formula & symmetry & system & theory & remark & calculated band gap [eV] \\
\hline
GaSe$_2$ & P-1 & free-standing 2D crystal, 2 layers & r2SCAN+D3(BJ) & - & 0.94 \\
CSb$_2$Ti$_6$ & Fm-3m & (111) facet, 19.1 Å film & HSE06 & - & 0.00 \\
O$_3$SrTc & C2/m & - & HISS & - & 2.13 \\
perovskite CrO$_3$Sc & - & (001) facet, 7.5 Å film & HSE06 & not the ground state & 3.23 \\
GaIn$_3$O$_8$Sr$_2$ & R-3m & - & r2SCANh & - & 3.12 \\
GeLa$_4$Sb & P2$_1$/m & (001) facet, 8.6 Å film & LDA & - & 0.00 \\
CoFeNi$_4$ & Pmm2 & (110) facet, 4.0 Å film & HISS & - & 0.00 \\
Hf$_2$NiTa & P4/mmm & (110) facet, 8.8 Å film & LDA & - & 0.00 \\